At the PBEsol+D3 level, cubic Cd4SeO3 in P-43m, no. 215 shows an energy of mixing from CdSe and CdO in the F-43m structure of 57.68 meV/atom.

At the HSE06 level, Al2PSb in R3m (-1.2% biaxial strain in the (0001) plane) shows a theoretical band gap of 0.98 eV.

At the rVV10 level, cubic Ti2TaGe in Fm-3m, no. 225 (on the lattice of Ti2TaSn) shows a theoretical band gap of 0.00 eV.

At the r2SCAN+rVV10 level, InGa4As5 in Imm2 (remark: doubtful: it includes the strain energy of another functional's geometry) shows an energy of formation of -0.41 eV/atom.

According to HSE06, tetragonal WPtCu in P4/nmm, no. 129 (-1% biaxial strain in the (110) plane) has a theoretical band gap of 0.00 eV.

At the PBEsol level, orthorhombic BaMnNiSb2 in F222, no. 22 shows a density of states within about 0.4 eV of the Fermi level of 0.656 states/eV per atom, a spin polarisation near the Fermi level of -5.31 %, a highest zone-centre vibration of the computed cell of 238.4 cm⁻¹ and a largest spin moment on one atom of 3.297 μB.

At the PET-OMAD-S (machine-learned potential) level, rhombohedral AlH3 in R-3c, no. 167 shows a shear modulus (Hill average) of 21.44 GPa, a Young's modulus (Hill average) of 53.16 GPa, an elastic constant C11 of 72.99 GPa, an elastic constant C12 of -9.42 GPa, an elastic constant C13 of 29.47 GPa and an elastic constant C33 of 82.73 GPa.

According to r2SCAN, Sr3ZnIn2 in P4/mmm has an energy of formation of -0.41 eV/atom.

According to optB88-vdW, tetragonal MnFePd in I4mm, no. 107 (remark: not the ground state; doubtful: it includes the strain energy of another functional's geometry) has an energy of formation of 0.11 eV/atom.

According to r2SCAN, AlNiCu4 in P4/mmm has a resistivity times mean free path, ρλ (along c) of 8.236 10⁻¹⁶ Ω m².

According to PBEsol, hexagonal LiSrAs in P-6m2, no. 187 (on the lattice of LiBaAs) has a lowest optical phonon at the zone centre (negative if imaginary) of 58.88 cm⁻¹.

According to SevenNet-l3i5 (machine-learned potential), RuIrGe2 in Pmc21 has a shear modulus (Hill average) of 55.14 GPa, a Young's modulus (Hill average) of 150.9 GPa, a Poisson's ratio (Hill average) of 0.368, a longitudinal speed of sound in a polycrystal of 4.720 km/s, a transverse speed of sound in a polycrystal of 2.157 km/s and an elastic Debye temperature of 291.2 K.